{"formula": "monoclinic MoS4W", "sg": "Pc", "xc": "MS-PBEl", "directionally averaged hole effective mass (harmonic mean) [m0]": 0.767}
{"formula": "tetragonal Au5Pd4", "sg": "I4/mmm", "xc": "HSE03", "electronic DOS in a window of about ±0.2 eV centered on the Fermi energy [states/eV per atom]": 0.314}
{"formula": "hexagonal Ga2S3", "sg": "P61", "case": "Co substituting for Ga (site 1 of 2), 1 in 12", "xc": "PBEsol0", "remark": "doubtful", "computed largest Eg near the Fermi energy [eV]": 1.942, "expt.": "undoped Ga2S3 (Cc): band gap 3.4 eV"}
{"formula": "monoclinic BiGaGe3Te6", "sg": "Cm", "case": "V_Te× (site 5 of 6), simulation box of 33 atoms", "xc": "optB86b-vdW", "electronic DOS in a window of about ±0.4 eV centered on the Fermi energy [states/eV per atom]": 0.355}
{"formula": "trigonal Ge5Sn", "sg": "P-3m1", "case": "V_Sn×, 36-atom supercell, Ge-rich conditions", "xc": "DFT (LDA)", "remark": "doubtful: it includes the strain energy of another functional's geometry", "formation enthalpy [eV]": 1.08}
{"formula": "K2SiH6", "sg": "P-3m1", "case": "(11-20) surface, 10.6 Å film", "xc": "DFT-r2SCAN", "E_vac − E_VBM [eV]": 3.94}
{"formula": "Ga2Mg2S2Se3", "case": "nanosheet", "xc": "DFT-PBEsol", "E_vac − E_VBM [eV]": 4.88}
{"formula": "monoclinic Pt3Ti2Zn", "sg": "C2/m", "case": "(100) surface, d_slab = 4.1 Å", "xc": "DFT-PBEsol", "surface energy γ [J m⁻²]": 2.02}
{"formula": "trigonal Co2Fe2NiPt", "sg": "P-3m1", "xc": "DFT-PBEsol", "vt (polycrystal) [km/s]": 2.637, "Debye temperature from elastic constants [K]": 389.2}
{"formula": "Pd3Rh2", "case": "(0001)-cut slab, approx. thickness: 11 Å, orientation: {111} (parent cubic basis)", "xc": "DFT-PBEsol", "electronic DOS in a window of about ±0.2 eV centered on the Fermi energy [states/eV per atom]": 2.307}
{"formula": "monoclinic MoReS6Ta", "sg": "Cm", "case": "nanosheet, 2-layer-thick film", "xc": "rev-vdW-DF2", "remark": "doubtful", "conduction band minimum below the vacuum level [eV]": 4.69}
{"formula": "monoclinic As2Hg3S3Se10Zn12", "sg": "Cm", "case": "middle dopant pair", "xc": "r²SCAN+D4", "remark": "doubtful: the reference from which the result counts may be unsound", "defect pairing energy (negative when pairing is favourable) [eV]": 0.135}
{"formula": "tetragonal Au5InY4", "sg": "P4/mmm", "case": "(110) surface, d_slab = 10.0 Å", "xc": "DFT-r2SCAN", "electronic DOS in a window of about ±0.2 eV centered on the Fermi energy [states/eV per atom]": 0.685}
{"formula": "cubic TbTl3", "sg": "Pm-3m", "xc": "PBEsol+SOC", "remark": "not the ground state", "electronic DOS in a window of about ±0.2 eV centered on the Fermi energy [states/eV per atom]": 2.206, "largest local magnetic moment (spin contribution) [μB]": 5.591, "maximum absolute site-resolved orbital moment m_orb [μB]": 1.795}
{"formula": "orthorhombic MgTe2Zn", "sg": "Pna2_1", "case": "(010) surface, d_slab = 13.3 Å", "xc": "PBEsol+D3(BJ)", "surface energy γ [J m⁻²]": 0.56}
{"formula": "hexagonal HfN4Nb2W", "sg": "P-6m2", "case": "N_i×, simulation box of 32 atoms", "xc": "DFT-HSE06", "electronic DOS in a window of about ±0.4 eV centered on the Fermi energy [states/eV per atom]": 0.236}